Computed values

compound, symmetry, method, remark, ΔE_f [eV per atom], expt.
TiNb2S4Se2, "P-3m1, #164", PBE+D3(BJ), -, -1.14, -
TaSiC2, Pm, r2SCAN, doubtful: it includes the strain energy of another functional's geometry, -0.05, -
Pd2Ni6Ge7Si, "Pm, #6", AM05, doubtful: it includes the strain energy of another functional's geometry, -0.42, -
Heusler LuAu2In, -, PET-OMat-S (machine-learned potential), -, -0.68, -
Mg5S3Se2, I-4m2, r2SCAN, -, -1.57, -
FePtNi6, Fm-3m, PBE, -, -0.08, -
GaB2P3, "I-4m2, #119", MS2, -, -0.28, -
GaVSn2, "R3m, #160", LDA, -, 0.26, -
GeSi5N8, R-3m, PBEsol, -, -0.93, -
CoAg2Cu, "P-6m2, #187", PET-OMat-S (machine-learned potential), -, 0.29, -
Ag5InSnSb, Pmm2, SCAN, doubtful: it includes the strain energy of another functional's geometry, 0.07, -
In4AlSb5, "R3m, #160", WC, doubtful: it includes the strain energy of another functional's geometry, -0.07, -
Cu2ZnTiS4, "I-42m, #121", r2SCAN, -, -0.92, -
ZrTaSi2, "R-3m, #166", r2SCAN, doubtful: it includes the strain energy of another functional's geometry, -0.43, -
ZnSnAs2, P-4m2, PBE+D3(BJ), -, -0.12, ZnSnAs2 (I-42d): formation enthalpy -58.6 kJ/mol
SnCSi2O8, Cmmm, PBE, -, -1.33, -
AgBiO2, "C2/m, #12", LDA, -, -0.97, -
RuPd2Co3Si3, "Amm2, #38", revTPSS, doubtful: it includes the strain energy of another functional's geometry, -0.52, -
AgInBr4, "P3m1, #156", LDA, -, -0.70, -
yttrium orthoscandate (YScO3), "P3m1, #156", rSCAN, doubtful: it includes the strain energy of another functional's geometry, -3.81, -
GaAl6As6Sb, R3m, PET-OMat-S+D3(BJ) (machine-learned potential), -, -0.33, -
Sc2YN3, "C2/m, #12", revPBE, doubtful: it includes the strain energy of another functional's geometry, -1.88, -
Ru4PbSi3, R3, PBE, -, -0.17, -
TiTaC2, "P4/mmm, #123", revPBE, -, -0.86, -
BaCaHf2O6, "P4/mmm, #123", PBE, -, -3.26, -
tetrataenite (FeNi), -, MACE-MPA-0 (machine-learned potential), -, -0.05, -
LiCu3O2, "Pn-3m, #224", r²SCAN+rVV10, doubtful: it includes the strain energy of another functional's geometry, -0.47, -
BaPbTi2O6, "P4/mmm, #123", MACE-MPA-0+D3(BJ) (machine-learned potential), -, -2.91, -
GaAlAsSb, Pm, PBE, -, -0.26, -
Ga3Al2BN6, "Cm, #8", PET-OMAD-S (machine-learned potential), -, -0.86, -
NiRuCl6, "C2, #5", PBE+D3(BJ), -, -0.66, -
La2ScAlO6, "P4/mmm, #123", r2SCAN, -, -3.67, -